## manganese monogermanide in P213, (111) face, outermost layer Mn, subsurface 3 Ge
r2SCAN results
work function: 4.14 eV

## RuFe4Nb in F-43m, (111) face, outermost layer 3 Fe, subsurface Nb
r2SCAN results
work function: 4.44 eV

## CaLaIr2Ga in Imm2, (001) surface, ending in Ca over Ir2Ga
r2SCAN results
work function: 2.16 eV

## ZrNiAl-type SnPdYb, (11-21) face, outermost layer Pd0.5Sn (out of PdSn), subsurface Yb
r2SCAN results
work function: 3.98 eV

## CrPdP in P-62m, (10-10) surface, ending in Cr over P
r2SCAN results
work function: 4.37 eV

## PdNiTi4 in P4/mmm, (100) face, outermost layer Ti2Pd, subsurface Ti2Ni
r2SCAN results
work function: 3.76 eV

## InPtRhTi in I-4m2, (101) face, outermost layer Ti, subsurface Rh
r2SCAN results
work function: 3.17 eV

## TaScN2 in P63/mmc, (10-10) face, outermost layer Ta (out of TaN2), subsurface 2 N (out of TaN2) and 2 Sc
r2SCAN results
work function: 3.36 eV

## NiBi2O6 in P42/mnm, (110) face, outermost layer O, subsurface 2 O
r2SCAN results
work function: 6.53 eV

## CrBa5N5 in C2/m, (110) face, outermost layer N, subsurface Ba and Ba
r2SCAN+rVV10 results
work function: 2.16 eV

## PdTi6Sb in Pm-3, (110) face, outermost layer PdSb, subsurface 2 Ti
r2SCAN results
work function: 4.21 eV

## Co3YP2 in Pmmn, (011) face, outermost layer Y2Co, subsurface P
r2SCAN results
work function: 3.02 eV

## ZnGeAsP in R3m, (10-11) face, outermost layer Zn, subsurface P
r2SCAN results
work function: 4.65 eV

## Zr2CuS4 in Fd-3m, (100) face, outermost layer a half layer of Cu, subsurface Zr2S4
r2SCAN results
work function: 4.19 eV

## Pt2B in Pnnm, (100) face, outermost layer a half layer of Pt, subsurface B
r2SCAN results
work function: 4.65 eV

## ScGe3 in Cmcm, (001) face, outermost layer ScGe3, subsurface ScGe3
r2SCAN results
work function: 4.32 eV

## IrMg3 in P63cm, (0001) face, outermost layer 3 Mg, subsurface 2 Mg
r2SCAN results
work function: 3.30 eV

## In2Rh3S2 in R-3m, (0001) face, outermost layer In, subsurface S
r2SCAN results
work function: 4.37 eV

## YFe4Si in Cmmm, (010) surface, ending in YSi over Fe
r2SCAN results
work function: 3.08 eV

## ZrTiInN in P-3m1, (0001) surface, ending in Zr over N
r2SCAN results
work function: 4.55 eV

## SnFe6Si in P4/mmm, (101) face, outermost layer a half layer of Fe, subsurface 2 Fe
r2SCAN results
work function: 3.89 eV

## rhombohedral B13C2, (0001) face, outermost layer 3 B, subsurface C
r2SCAN results
work function: 4.87 eV

## Al2Ti5C3 MAX phase, (0001) face, outermost layer Ti, subsurface C
r2SCAN results
work function: 4.72 eV

## PtPd2Co in P4mm, (100) face, outermost layer PdPt, subsurface CoPd
r2SCAN results
work function: 4.74 eV

## BiSc6S3 in P21/m, (100) surface, ending in Bi over Sc
r2SCAN results
work function: 3.39 eV

## Ga2NiLa in Cmmm, (010) face, outermost layer Ga, subsurface La
r2SCAN results
work function: 4.38 eV

## L12 AgPt3 in Pm-3m, (110) face, outermost layer 2 Pt, subsurface PtAg
r2SCAN results
work function: 5.10 eV

## InCu2Ho2 in P4/mbm, (110) face, outermost layer Cu, subsurface Ho2Cu2
r2SCAN results
work function: 4.17 eV

## RuHfP in P-62m, (10-10) face, outermost layer RuHfP, subsurface Ru
r2SCAN results
work function: 4.35 eV

## RhFeTi2Sb2 in R3m, (10-11) face, outermost layer Sb, subsurface Ti and Fe
r2SCAN results
work function: 4.39 eV

## Bi3In3S8 in R-3m, (10-11) surface, ending in In over 4 S
r2SCAN+rVV10 results
work function: 4.95 eV

## CoGa3 in P42/mnm, (111) surface, ending in 2 Ga over Co
r2SCAN results
work function: 4.60 eV